Computed values

Formula, Symmetry, System, Method, Remark, Result, observed
GaAl2N3, P63mc, at 16 GPa, DFT (PBEsol), -, lowest zone-center optical phonon frequency (negative if imaginary) 87.09 1/cm; isotropic average of the lattice thermal conductivity tensor at 300 K 182.8 W/(m K); κ_L perpendicular to c at 300 K 221.5 W/(m K); phonon thermal conductivity along the c-axis at 300 K 105.5 W/(m K); direction-averaged lattice contribution to the thermal conductivity at 300 K with every element isotopically pure 194.1 W/(m K), -
Nb8Ga, Fmmm, -, optB86b-vdW, doubtful: it includes the strain energy of another functional's geometry, enthalpy of formation 0.0 eV per atom, -
Ti4Al3, P6/mmm, -, PET-MAD-S 1.6 (machine-learned potential), -, lowest zone-center optical phonon frequency (negative if imaginary) 154.6 1/cm, -
zinc-blende BeSe, F-43m, -1.5% biaxial strain in the (001) plane, r2SCAN-L, -, computed E_gap 2.9 eV, unstrained BeSe (F-43m): band gap 4.0 eV